Task: estimate the r2SCAN + SOC result for LuIrGe [Pnma] (r2SCAN structure, axes b < a < c).
Answer: v_F (Fermi-surface average) 3.77 ×10⁵ m/s

Q: What does rev-vdW-DF2 give for an ordered monolayer of C6H6O (R-OH → RO* + ½ H2, R = phenyl) on clean Cu(111) (5.21 molecules/nm², 2 per cell) (remark: this kind of calculation missed its lab check)?
A: The molecular layer thickness, taken as the vertical distance from the uncoated surface's top atom to the layer's top atom, H not counted is 5.6 angstrom.

Task: estimate the PBEsol + Boltzmann transport with electron-phonon scattering result for AlB2-type BaGa2 [P6/mmm] (remark: the same calculation in r2SCAN missed its lab check).
Answer: electrical resistivity due to phonon scattering at 295 K, current along a 96.7 micro-ohm cm, phonon-limited electrical resistivity along c at 295 K 219 micro-ohm cm, 295 K lattice-scattering resistivity ρ_ph (harmonic mean over the three principal axes) 119 micro-ohm cm and λ_mfp at 295 K, from ρλ/ρ_e-ph 2.08 nm

Q: What does ωB97M-V/C-PCM//B3LYP-D4 give for the aqueous oxidation of the Ge-Ge bond of Ge(GeH3)(OH)2-GeH3 (a cluster model of germanium) by peracetic acid with HF (stepwise oxidation by 1 molar preassociated etchant with 3 added explicit waters) (remark: this method missed its lab check)?
A: The Gibbs free energy of the reactant complex relative to the separated reactants at 25 °C is 11.7 kJ mol⁻¹, the relative Gibbs energy of the intermediate adduct (25 °C, separated reactants taken as zero) is 20.4 kJ mol⁻¹ and the G_rel of the product complex (25 °C, reference: infinitely separated reactants) is -366.1 kJ mol⁻¹.

Task: estimate the transition-state theory on ωB97M-V//r2SCAN+rVV10 result for the reaction RuO2(OH)(μ-O)* + H2 → RuHO(OH)2(μ-O)* on methylated amorphous SiO2 (a model of SiOCH), with 2.8 Si-CH3 and 1.4 OH per nm², carrying the product of C-H* + RuO4 → C-(RuO4·H)* (10 Pa gas pressure, 1.45 nm² cell) (remark: not checked against measurements; one patch of a glass that a learned potential made; the product can fall back, so it assumes a further step that takes 1 s; the slab may have a lower form).
Answer: log10 of the site-normalised net rate (s⁻¹) at 150 °C, parallel reactions not considered -12.7, log10 of the site-normalised net rate (s⁻¹) at 250 °C, parallel reactions not considered -9.8, log10 of the site-normalised net rate (s⁻¹) at 350 °C, parallel reactions not considered -7.8 and log10 of the site-normalised net rate (s⁻¹) at 450 °C, parallel reactions not considered -6.4

Task: estimate the r²SCAN result for an O atom (bonded to 1 In, 1 Ga and 1 Zn; 3.20 Å from the defect) at an O vacancy (charge 0; the missing O was bonded to 2 In, 1 Ga and 1 Zn; nearest metals Zn at 1.5 Å, In at 1.9 Å, Ga at 2.5 Å, In at 2.6 Å and Zn at 3.1 Å) in amorphous multicomponent oxide with In, Ga and Zn cations in a mole ratio of 2:1:2 (remark: not checked against measurements; a learned potential made the glass; with the core hole its sign may differ).
Answer: O 1s binding energy shift without final-state effects, relative to the O average in the defect-free film -0.19 eV and initial-state O 1s core-level shift (CLS) from the same atom's binding energy in the pristine structure 0.15 eV

Task: estimate the CCSD(T)//PBE0-D3(BJ) result for the gas-phase reaction SnH2I2 → SnHI2 + H.
Answer: bond dissociation enthalpy, ΔH_298 290.5 kJ mol⁻¹

Task: estimate the HSE06-D3//r2SCAN+rVV10 result for atomic S adsorbed on bare anatase TiO2(101) (adsorbate surface density 0.86 × 10¹⁸ m⁻²) (remark: not checked against measurements).
Answer: binding energy to the surface (negative if bound) -1.94 eV

Task: estimate the RPBE result for a monovacancy in Pt [Fm-3m] (minimum-energy geometry along the jump path) (remark: the same calculation in PBEsol missed its lab check).
Answer: defect relaxation volume -6.9 Å³

Q: What does r2SCAN + dilute-defect thermodynamics give for a native Cu interstitial in Cu3Al [Pmmn] (Cu-Cu dumbbell on the Cu site, approximately along ⟨10-1⟩, a < b) (remark: not checked against measurements)?
A: The apparent defect formation energy at 300 °C, stoichiometric composition is 3.37 eV, the apparent defect formation energy at 300 °C, 0.2 at.% excess Al is 3.46 eV and the apparent defect formation energy at 300 °C, 0.2 at.% excess Cu is 3.28 eV.

Task: estimate the r2SCAN-D4//ωB97X-D3(BJ) result for the gas-phase dissociative ionization e⁻ + LaBr2(NH2) → LaBr2 + NH2⁺ + 2 e⁻ (remark: not checked against measurements).
Answer: thermodynamic energy threshold E_thr at 0 K 15.13 eV

Q: What does RPBE//r2SCAN+rVV10 give for the reaction O-H* + AlH3(NEtMe2) → O-AlH2(NEtMe2)* + H2 (first ligand exchange) on hydroxylated α-Al2O3(0001), with 15.3 bridging OH per nm² (1.37 nm² cell) (remark: r2SCAN+rVV10 missed its lab check on barriers)?
A: The activation barrier relative to the adsorbed state is 0.76 eV, the TS energy vs. separated reactants is 0.56 eV and the reverse activation energy from the adsorbed products is 0.71 eV.

Task: estimate the DD-RSH-CAM result for Zr on Al's site in ScAl7N8 [Cm] (an ordered alloy, on the 2a site with 4 N neighbours at a mean 1.91 Å) (remark: this method missed its lab check on levels).
Answer: zero-phonon transition energy for hole capture by the q = 0 defect 4.85 eV, lattice reorganization energy λ (h⁺ capture, initial q = 0) 0.87 eV, average phonon energy for hole capture in charge state 0 74 meV, lower bound to the Huang-Rhys S factor for hole capture at a centre in charge state 0 11.6, ΔE_b (classical, nonradiative hole capture, q = 0) 4.59 eV and emission peak energy for radiative hole capture in charge state 0 3.99 eV

Q: What does PBE0-D3(BJ)//ωB97X-D3(BJ) give for the gas-phase dissociation GaMeF2 → GaF2 + CH3 (remark: not checked against measurements)?
A: The bond cleavage energy at 0 K is 3.23 eV.

Task: estimate the r2SCAN + SOC + Boltzmann transport with a constant mean free path result for Mg2Tl [P-62m] (r2SCAN structure) (remark: not checked against measurements).
Answer: orbital magnetoresistance with the field perpendicular to the current (three-axis average, field × mean free path = 100 T nm) 2.1 %, orbital magnetoresistance with the field perpendicular to the current (three-axis average, field × mean free path = 1000 T nm) 50 %, longitudinal orbital magnetoresistance Δρ/ρ at Bℓ = 100 T nm, averaged over three axes 0.64 % and longitudinal orbital magnetoresistance Δρ/ρ at Bℓ = 1000 T nm, averaged over three axes 14 %

Task: estimate the B2GP-PLYP-D3(BJ)//ωB97X-D3(BJ) result for the gas-phase ion-pair formation e⁻ + NiPr → iPr⁻ + N⁺ + e⁻ (parent molecule: isopropylnitrene) (remark: not checked against measurements).
Answer: thermodynamic energy threshold E_thr at 0 K 17.85 eV